crystal, symmetry, case, theory, remark, result
ZnInGaO4, R3m, K on In's site, r²SCAN with HSE06 band edges, further charges may be stable, FWHM at 300 K of the luminescence from electron capture by a centre of charge -1 0.56 eV
InAlP2, P-4m2, Cr on In's site, DFT-HSE06, -, FWHM at 300 K of the luminescence from electron capture by a centre of charge 0 0.27 eV
Ruddlesden–Popper Ba3Zr2O7, -, "Zr_Ba, 4e Wyckoff site, (x, y, z) = (0, 0, 0.19)", r²SCAN with HSE06 band edges, further charges may be stable, 300 K emission peak width (FWHM) for capture of a VBM hole by the +1 charge state 0.67 eV
Hf3GeO8, I-42m, "Tb_Hf, Wyckoff position 2a (0, 0, 0)", r²SCAN with HSE06 band edges, further charges may be stable, FWHM at 300 K of the luminescence from electron capture by a centre of charge 0 0.65 eV